Computed values

DFT-r2SCAN run on hafnium iron silicide Hf3Fe8Si (space group #160) finished: states at Fermi level with spin-orbit coupling = 0.40 per eV per atom, cohesive energy with spin-orbit coupling = 5.16 eV/atom
DFT-r2SCAN run on magnesium vanadium boride MgVB3 (space group #63) finished: formation energy = -0.45 eV/atom